Simulation summary

formula, symmetry, method, remark, ratio of bulk modulus to shear modulus, compressional wave velocity [km/s], sound velocity v_T (shear mode) [km/s], average sound velocity [km/s], Debye temperature [K], minimum lattice thermal conductivity κ_min [W/m·K]
cubic perovskite RbPdF3, -, r2SCAN, -, 2.48, 4.71, 2.41, 2.70, 320, 0.84
Sc11Ni4Al9, Cmmm, r2SCAN, "metallic, and in good metals electrons carry most of the heat", 1.58, 6.73, 3.94, 4.37, 497, 1.2
RbSmSe2, R-3m, r2SCAN+rVV10, -, 1.62, 3.74, 2.18, 2.42, 228, 0.45
Ba2RhTaO6, P63/mmc, r2SCAN, -, 1.93, 5.77, 3.19, 3.56, 442, 1.2